Lu(SeO3)F (space group P-1) by r2SCAN+rVV10 => magnetic moment 0.00 μ_B/atom